## Mg₄Pt₂PdAu (R3̄m, #166), Au_Pt[0] center, 32-atom cell
HSE06 results
density of states within about 0.4 eV of the Fermi energy: 0.268 states/eV per atom

## Pd₂AgCu₅ (I4/mmm, #139), Ag_Cu[0] center (next to 2 Ag, 6 Cu and 4 Pd), 32-atom cell
HSE06 results
density of states within about 0.4 eV of the Fermi energy: 0.229 states/eV per atom

## SrPtAgGa₂ (Cmme, #67), Au_Ag center, 1 in 6
PBEsol results
density of states within about 0.4 eV of the Fermi energy: 0.517 states/eV per atom

## Zr₂TiNi₉ (P4/mmm, #123), Vac_Zr[0] center, 48-atom cell
PBEsol results
remark: doubtful: the average over energy may be far from the value at the Fermi level itself, and can even change the other way
density of states within about 0.4 eV of the Fermi energy: 0.651 states/eV per atom

## TaVW₄ (P4/mmm, #123)
MVS results
density of states within about 0.4 eV of the Fermi energy: 0.520 states/eV per atom

## AuAg2 (I41/amd), neutral Ag vacancy (next to 8 Ag and 4 Au), 24-atom cell
HSE06 results
density of states within about 0.4 eV of the Fermi energy: 0.261 states/eV per atom

## Mg7CdRh4 (C2/m), close pair
rMS-RPBEl results
density of states within about 0.4 eV of the Fermi energy: 0.398 states/eV per atom

## PdNiAu₂Sn₄ (P2/m, #10), Al_Sn center (6-fold site), 1 in 16
r2SCAN results
density of states within about 0.4 eV of the Fermi energy: 0.393 states/eV per atom

## CaBi₂RuO₆ (R3, #146), Pb_Bi center (site 1 of 2), 1 in 6
r2SCAN results
density of states within about 0.4 eV of the Fermi energy: 0.236 states/eV per atom
spin polarisation near the Fermi level: -98.41 %
total magnetization of the cell: 7 μB
maximum local spin moment: 1.562 μB

## Cu₂HgSnSe₄ (Amm2, #38)
optB88-vdW results
density of states within about 0.4 eV of the Fermi energy: 0.325 states/eV per atom

## Zr₃In₂Al (P4/mmm, #123)
N12 results
density of states within about 0.4 eV of the Fermi energy: 0.716 states/eV per atom

## TiW₂MoAl₁₂ (Pmm2, #25)
r²SCAN-L results
density of states within about 0.4 eV of the Fermi energy: 0.395 states/eV per atom

## titanium monotelluride (Pnma, #62), Br_Te center, 1 in 16
PBEsol results
density of states within about 0.4 eV of the Fermi energy: 0.721 states/eV per atom

## AuIn₂Sn₂Sb (R3̄m, #166)
MS-B86bl results
remark: doubtful
density of states within about 0.4 eV of the Fermi energy: 0.492 states/eV per atom

## L12 MnNi₃, Sc_Ni center, 1 in 24
r2SCAN results
density of states within about 0.4 eV of the Fermi energy: 0.624 states/eV per atom
spin polarisation near the Fermi level: -28.88 %
maximum local spin moment: 3.621 μB

## GaGe₂Sb (I4̄2d, #122), Vac_Ge[0] center, 32-atom cell
r2SCAN results
density of states within about 0.4 eV of the Fermi energy: 0.066 states/eV per atom

## ordered TiNbGe₃.₅Si₀.₅ (C2, #5)
optB86b-vdW results
density of states within about 0.4 eV of the Fermi energy: 0.365 states/eV per atom

## Ti₅V₇ (P3̄m1, #164)
PBEsol results
density of states within about 0.4 eV of the Fermi energy: 1.841 states/eV per atom
arithmetic mean of the Voigt and Reuss shear moduli: 8.75 GPa
E_Hill: 25.74 GPa
c11: 172.3 GPa
c12: 159.5 GPa
c13: 128.6 GPa

## Hf5TiN6 (P2/m), O substituting for N (site 4 of 4), 1 in 12
PBEsol results
density of states within about 0.4 eV of the Fermi energy: 0.331 states/eV per atom

## TiNb₃Co₈ (P3m1, #156), Vac_Nb[0] center (next to 12 Co and 4 Nb), 36-atom cell
r2SCAN results
remark: doubtful
density of states within about 0.4 eV of the Fermi energy: 1.192 states/eV per atom
spin polarisation near the Fermi level: -20.09 %
total magnetization of the cell: 34.64 μB
maximum local spin moment: 1.788 μB

## NbRu₄CuAl₄ (Amm2, #38)
PBEsol results
density of states within about 0.4 eV of the Fermi energy: 0.351 states/eV per atom

## TiNb₂WAl₁₂ (Cmm2, #35), W_Nb[0] center (site 2 of 2), 48-atom cell
optB86b-vdW results
density of states within about 0.4 eV of the Fermi energy: 0.237 states/eV per atom

## CaMgIn (P31m, #157), Vac_Mg[0] center, 27-atom cell
HSEsol results
density of states within about 0.4 eV of the Fermi energy: 0.517 states/eV per atom

## Ta₅Co (P2/m, #10)
PBEsol results
remark: doubtful: it relaxed to a cell whose proportions differ from the given one's by over 8%
density of states within about 0.4 eV of the Fermi energy: 0.826 states/eV per atom
spin polarisation near the Fermi level: 1.65 %
maximum local spin moment: 0.673 μB

## Ta₅CN₄ (P6̄m2, #187), W_Ta center (site 3 of 3), 20% W
r²SCAN+SOC results
density of states within about 0.4 eV of the Fermi energy: 0.230 states/eV per atom

## Sn3AsTe2 (P-1), Se substituting for Te, 1 in 12
r2SCAN results
density of states within about 0.4 eV of the Fermi energy: 0.396 states/eV per atom

## SrTa3O6 (R3m)
vdW-DF-cx results
density of states within about 0.4 eV of the Fermi energy: 0.411 states/eV per atom

## V6Al2C (Immm), neutral V vacancy (14-fold site), 36-atom cell
BLYP results
density of states within about 0.4 eV of the Fermi energy: 0.855 states/eV per atom

## Ca₂RhAl₃ (R3̄m, #166)
BEEF-vdW results
density of states within about 0.4 eV of the Fermi energy: 0.515 states/eV per atom

## La₂Rh₄AlGe₃ (P4̄m2, #115), Vac_Rh[0] center (site 3 of 3), 30-atom cell
PBEsol results
density of states within about 0.4 eV of the Fermi energy: 0.610 states/eV per atom

## Ca₄Al₃Si (Pmm2, #25), Ga_Si center, 1 in 4
BEEF-vdW results
density of states within about 0.4 eV of the Fermi energy: 0.607 states/eV per atom

## Ba5Sr4Ca4 (P-1)
HSE06 results
density of states within about 0.4 eV of the Fermi energy: 1.110 states/eV per atom